| Crystal | Space group | Case | Method | Calculated smallest direct gap [eV] |
|---|---|---|---|---|
| Al5NP3As | Imm2, No. 44 | (100) surface, thickness t = 3.8 Å | HSE06 hybrid DFT | 1.982 |
| Ga4AlAsSb4 | Cm | - | HSE06 hybrid DFT | 0.862 |